First-principles data

Within DFT-HSE06, Ag₃(HSeO₄)(SeO₄) (space group P1, #1) is found to have a theoretical band-gap energy of 2.65 eV.
Ca₂RuNbO₇ (space group Ima2, #46) was studied in DFT-HSE06, where its theoretical band-gap energy equals 2.33 eV.
Within DFT-r2SCAN, Nb₅Ru₄B (space group I4/mmm, #139) (spin polarisation off) is found to have a theoretical band-gap energy of 0.00 eV.
YCo2Cu3 (space group P6/mmm) was studied in DFT-r2SCAN, where its theoretical band-gap energy equals 0.00 eV.